Simulation summary

perovskite SrTiO3 with 1 Ti replaced by Hf in a supercell of 4 formula units, (110)-oriented film under +2% biaxial strain, space group P1, pseudocubic setting with a ≤ b by DFT (PBEsol) (remark: not checked against measurements; for one orientation of the dopants; the cell is polar, so this may be a frozen ferroelectric's response; omits the quantum motion that keeps real SrTiO3 non-polar; includes local shifts around the defects) -> ionic polarization P_ion (nominal charges) 17.2 μC/cm2
amorphous TiO2 surface bearing 4.1 OH groups per nm², reaction [C4H9O3P]H* + Ru(EtCp)2 → [C4H9O3P]Ru(EtCp)* + EtCpH (Ru(EtCp)2 = bis(ethylcyclopentadienyl)ruthenium) at a full inhibitor layer of butylphosphonic acid (bound by BuPO3H2 + OH* → PC4H10O3* + H2O; 3.4 per nm²), 10 Pa gas pressure, 1.46 nm² cell by transition-state theory on r2SCAN+rVV10 (remark: not checked against measurements; one patch of a glass that a learned potential made; with estimated vibrations) -> 250 °C desorption rate constant of the gaseous product, as log10(k/s⁻¹) 3.3, log10 of the reaction probability at 250 °C -24.5
Zn replacing Hf near the interface of an amorphous HfO2 layer on amorphous In3GaZn2O8, 6-coordinated site (all O) in amorphous HfO2, 5.8 Å away from interface 2 by DFT (r2SCAN) (remark: one site in one model; shallow levels aren't counted) -> thermodynamically stable charge state with E_F at the valence band maximum of amorphous In3GaZn2O8 0.00 e, q at E_F = E_CBM of amorphous In3GaZn2O8 -2 e
low-density a-InGaZnO4 (ρ = 5.24 g/cm³), In atom (bonded to 4 O; 3.73 Å from the defect) at an O vacancy holding one H (charge +1; as H on metal; the missing O was bonded to 1 In and 2 Zn; nearest metals In at 1.9 Å, Zn at 2.2 Å, Zn at 2.3 Å, Zn at 3.3 Å and In at 4.1 Å) by DFT (r2SCAN) (remark: such values missed their lab check, which had only other elements; a learned potential made the glass; includes a lasting rearrangement of the glass) -> C_Q (e²qQ/h) of ¹¹⁵In -207 MHz, electric-field-gradient (EFG) asymmetry η 0.67
CH3⁻ formation from CH3CHF2 by gas-phase DEA with loss of neutral CHF2, parent molecule: 1,1-difluoroethane by r2SCAN-D4//ωB97X-D3(BJ) (remark: not checked against measurements) -> 0 K thermochemical limit for the reaction 3.89 eV
monoclinic HfO2, F_{O}-F_{O} complex, charge -1, spin 1/2, on the O site with 3 Hf at a mean 2.08 Å and the O site with 3 Hf at a mean 2.08 Å, about C1 symmetry, nucleus: Hf with 6 O at 2.03 to 2.34 Å, 3.08 Å from the atom with the most spin by hybrid DFT (HSE06) (remark: hardly checked against measurements for such a metal; the orbital term is left out, and may be large; the isotropic part lacks core polarization) -> ¹⁷⁷Hf HFC principal value A_ii (lowest in magnitude) -0.80 MHz, hafnium-177 hyperfine interaction tensor eigenvalue with the middle absolute value 4.50 MHz, hafnium-177 hyperfine interaction tensor eigenvalue farthest from zero 15.1 MHz
a-Ta2O5, one H2 molecule, single-cell bottleneck in a ring containing 8 tantalum and 8 oxygen atoms, center-to-nearest-atom distance 1.5 Å in the pristine glass, closest approach 1.86 Å between H and O by r2SCAN+rVV10 (remark: not checked against measurements; a learned potential made the glass; bonds of the glass change; a lower path may be missing; the top is approximate, as no saddle converged) -> activation energy for permeation, from the gas phase to the top of the easiest path through the glass 1.06 eV, diffusion energy barrier ΔE_diff (top of the easiest pathway through the glass, with the lowest-energy site as zero) 1.16 eV, permeation-barrier zero-point correction ΔE_ZPE 0.18 eV
zinc-blende AlAs (F-43m), Ge on As's site, charge -1, no free-carrier scattering, 1e20 defects/cm³ by r2SCAN + T-matrix and Boltzmann transport (remark: this method missed its lab check on dopants that give free carriers; the defect's scattering is probably a little low; the change in the bonds probably reaches beyond the atoms calculated) -> lattice contribution to the thermal conductivity at 200 K 130 W m-1 K-1, lattice contribution to the thermal conductivity at 400 K 60.0 W m-1 K-1, lattice contribution to the thermal conductivity at 600 K 37.0 W m-1 K-1
surface reaction SiH(CH3)3_ads → SiH(CH3)2_ads + CH3_ads on Ru(0001) with a Si precoverage of 11.8 × 10¹⁴ atoms/cm², in-plane cell area 1.02 nm² by rev-vdW-DF2 (remark: the barrier may be too high, as the path starts above the reactants' lowest state; counts from the reactant's rearranged layer; the top may be too high, as its layer is in a higher form than the reactant's) -> stretched C-Si bond length in the TS geometry (bond breaking) 2.27 Å, magnitude of the imaginary vibrational wavenumber at the saddle point, slab kept rigid 167 cm^-1, Bader charge on the adsorbate in the transition state (net) -0.03 e, ZPE correction to the forward barrier -0.02 eV
a parallel bilayer of MoSe2 sliding from AbA BcB to AbA CaC stacking, sites lettered from the bottom, anions in capitals by r2SCAN+rVV10 -> lattice const. (fixed to the 1L value) 3.302 Å, change in the electrostatic potential discontinuity, top-side minus bottom-side vacuum 96.3 mV, reversible 2D polarisation P_⊥ (half the absolute change in perpendicular dipole moment per unit area) 0.427 pC/m
CH2N adsorbate on Ru/Si-terminated RuSi(110) in the CsCl structure by rev-vdW-DF2 (remark: this method missed its lab check) -> ΔE_form with CH4, NH3 and H2 gases as the energy reference 1.03 eV
IM2 along the aqueous-phase pathway for Si–N bond breaking by the HF2⁻ anion in the Si(NH2)2(OH)-NHSiH3 cluster model of silicon nitride, 3 further explicit waters, etchant at 1 mol/L, associative path; at this point: adduct by B3LYP-D4/C-PCM -> distance between the central Si and the leaving N 1.862 Å, length of the new Si-F bond 1.716 Å, angle of the new bond relative to the bond to the leaving group 90 deg
(101) surface of α-cristobalite SiO2 with a single-silanol density of 4.9 nm⁻², C atom (in a molecule with no bond to the surface; bonded to 2 C and N) of intact adsorbed aniline, at a coverage of 0.61/nm² by r2SCAN+rVV10 -> r(C-C) 1.40 Å, r(C-N) 1.40 Å, height above the topmost non-hydrogen atom of the adsorbate-free surface 1.9 Å
slab model of the orthorhombic Pca21 Hf0.5Zr0.5O2 (001) surface (free-standing, 2 cation layers), polar axis along c, alternating Hf and Zr planes, 2 H2O adsorbed per 26 Å² surface cell on each side by r2SCAN+rVV10 (remark: not checked against measurements; includes the effect of the field from its faces' net charge; it may have no barrier to the lower form; only metastable) -> slab energy in excess of the bulk crystal and free H2O at 0 K, divided by the total area of both surfaces -0.070 J/m^2, relative energy ΔE taking the bulk m-phase (P21/c) and isolated H2O at 0 K as zero -18.4 meV per cation, energy relative to the most stable structure found for this film 103 meV per cation
Al0.83Sc0.17N (wurtzite), La content 12.5% of cation sites, zero external stress, single Al34Sc8La6N48 SQS cell, lowest-lying free (unconstrained) switching path found, 48-f.u. cell by HSE06 on r2SCAN+rVV10 geometries -> calculated energy band gap (at the transition state) 3.33 eV
clean W(110) surface, C atom (in CH3; bonded to 3 H, and to 3 W of the surface) of reacted SiMe3(NHSiMe3) (split into C5H16NSi2 (on W) and CH3 (on W)), at a coverage of 0.88/nm² by r2SCAN ΔSCF on r2SCAN+rVV10 geometries (remark: not checked against measurements; other products may be lower) -> core-level C 1s binding-energy shift (relative to C bonded to 3 H and Si in gaseous SiMe3(NHSiMe3), after adding the adsorbate-free surface's work function) -0.32 eV, initial-state part of the C 1s shift (relative to C bonded to 3 H and Si in gaseous SiMe3(NHSiMe3), after adding the adsorbate-free surface's work function) 2.84 eV, final-state (screening) part of the C 1s shift (relative to C bonded to 3 H and Si in gaseous SiMe3(NHSiMe3), after adding the adsorbate-free surface's work function) -3.16 eV